* Sc5SiSe2S2 [No. 12]: PET-MAD-S 1.6 (machine-learned potential) E_form -1.78 eV atom⁻¹
* C49 ZrSi2(100) surface, 9.2-Å-thick slab: r2SCAN calculated band gap Eg 0.00 eV [expt.: bulk ZrSi2 (Cmcm): band gap 0 eV (metallic, no gap)]